LaLuMn2Al6 (Fm-3m) by DFT (PBEsol) => ν (Hill average) 0.282, vL (polycrystal) 5.482 km s⁻¹, shear sound speed (polycrystalline) 3.020 km s⁻¹, θD from the mean sound velocity 377.7 K
CdSc2O4 (Fd-3m), at p = 4 GPa by r2SCAN meta-GGA => ν (Hill average) 0.352, vL (polycrystal) 7.098 km s⁻¹, shear sound speed (polycrystalline) 3.388 km s⁻¹, θD from the mean sound velocity 484.7 K
elpasolite Cs2KCrF6 by LDA+U => ν (Hill average) 0.299, vL (polycrystal) 4.211 km s⁻¹, shear sound speed (polycrystalline) 2.255 km s⁻¹, θD from the mean sound velocity 293.1 K
MgHf3C (Pm-3m) by DFT (PBEsol) => ν (Hill average) 0.217, vL (polycrystal) 5.105 km s⁻¹, shear sound speed (polycrystalline) 3.070 km s⁻¹, θD from the mean sound velocity 385.0 K
NbRuCoAl (Pmmm) by DFT-LDA => ν (Hill average) 0.345, vL (polycrystal) 6.272 km s⁻¹, shear sound speed (polycrystalline) 3.054 km s⁻¹, θD from the mean sound velocity 431.1 K
BaSrScFeO6 (F-43m), lattice parameters set to BaSrScTiO6 values by DFT (PBEsol) => ν (Hill average) 0.256, vL (polycrystal) 6.183 km s⁻¹, shear sound speed (polycrystalline) 3.542 km s⁻¹, θD from the mean sound velocity 498.0 K
BaAlO3 (Pm-3m), lattice parameters set to BaInO3 values by DFT-LDA => ν (Hill average) 0.243, vL (polycrystal) 4.415 km s⁻¹, shear sound speed (polycrystalline) 2.572 km s⁻¹, θD from the mean sound velocity 349.4 K
cubic perovskite CsHgCl3 by DFT (PBEsol) => ν (Hill average) 0.343, vL (polycrystal) 3.204 km s⁻¹, shear sound speed (polycrystalline) 1.566 km s⁻¹, θD from the mean sound velocity 169.7 K
CdLa2MnO6 (R-3) by rVV10 => ν (Hill average) 0.381, vL (polycrystal) 5.228 km s⁻¹, shear sound speed (polycrystalline) 2.291 km s⁻¹, θD from the mean sound velocity 324.6 K
antifluorite Li2Se (Fm-3m) by DFT (PBEsol) => ν (Hill average) 0.195, vL (polycrystal) 4.924 km s⁻¹, shear sound speed (polycrystalline) 3.031 km s⁻¹, θD from the mean sound velocity 383.4 K
Rh7Au (Fm-3m) by DFT (PBEsol) => ν (Hill average) 0.294, vL (polycrystal) 5.751 km s⁻¹, shear sound speed (polycrystalline) 3.108 km s⁻¹, θD from the mean sound velocity 429.2 K
LiTiRhPb (F-43m), lattice parameters set to LiZrRhPb values by DFT (PBEsol) => ν (Hill average) 0.335, vL (polycrystal) 3.847 km s⁻¹, shear sound speed (polycrystalline) 1.917 km s⁻¹, θD from the mean sound velocity 248.8 K
KHgCl3 (Pm-3m) by r2SCAN meta-GGA => ν (Hill average) 0.357, vL (polycrystal) 3.513 km s⁻¹, shear sound speed (polycrystalline) 1.657 km s⁻¹, θD from the mean sound velocity 180.2 K
WPd3 (Pm-3n) by HSE06 hybrid DFT => ν (Hill average) 0.353, vL (polycrystal) 5.043 km s⁻¹, shear sound speed (polycrystalline) 2.401 km s⁻¹, θD from the mean sound velocity 326.3 K
Cd3SbCl3 (Pm-3m), lattice parameters set to Cd3SbBr3 values by DFT (PBEsol) => ν (Hill average) 0.289, vL (polycrystal) 3.383 km s⁻¹, shear sound speed (polycrystalline) 1.842 km s⁻¹, θD from the mean sound velocity 202.5 K
UTi2 (Fd-3m) by r2SCAN meta-GGA => ν (Hill average) 0.363, vL (polycrystal) 3.796 km s⁻¹, shear sound speed (polycrystalline) 1.762 km s⁻¹, θD from the mean sound velocity 223.6 K
Nb3Cu (Pm-3n), lattice parameters set to Nb3Au values by r2SCAN meta-GGA => ν (Hill average) 0.316, vL (polycrystal) 5.096 km s⁻¹, shear sound speed (polycrystalline) 2.642 km s⁻¹, θD from the mean sound velocity 337.5 K
KZnCl3 (Pm-3m) by HSE06 hybrid DFT => ν (Hill average) 0.291, vL (polycrystal) 4.691 km s⁻¹, shear sound speed (polycrystalline) 2.546 km s⁻¹, θD from the mean sound velocity 293.1 K
FeSi-type PtAl by r2SCAN meta-GGA => ν (Hill average) 0.320, vL (polycrystal) 4.980 km s⁻¹, shear sound speed (polycrystalline) 2.561 km s⁻¹, θD from the mean sound velocity 350.1 K
Sn3CdS4 (Pm-3m), lattice parameters set to Sn3ZnS4 values by DFT-LDA => ν (Hill average) 0.317, vL (polycrystal) 4.643 km s⁻¹, shear sound speed (polycrystalline) 2.404 km s⁻¹, θD from the mean sound velocity 289.3 K
V3PtN (Pm-3m) by HSE06 hybrid DFT => ν (Hill average) 0.365, vL (polycrystal) 6.243 km s⁻¹, shear sound speed (polycrystalline) 2.882 km s⁻¹, θD from the mean sound velocity 425.7 K
Ba2IrNiO6 (Fm-3m) by DFT (PBEsol) (remark: doubtful) => ν (Hill average) 0.298, vL (polycrystal) 5.452 km s⁻¹, shear sound speed (polycrystalline) 2.923 km s⁻¹, θD from the mean sound velocity 417.0 K
Ba2UNiO6 (Fm-3m) by r2SCAN meta-GGA => ν (Hill average) 0.299, vL (polycrystal) 5.160 km s⁻¹, shear sound speed (polycrystalline) 2.764 km s⁻¹, θD from the mean sound velocity 377.3 K
CaSc2O4 (Fd-3m) by CAM-B3LYP => ν (Hill average) 0.328, vL (polycrystal) 8.082 km s⁻¹, shear sound speed (polycrystalline) 4.091 km s⁻¹, θD from the mean sound velocity 575.8 K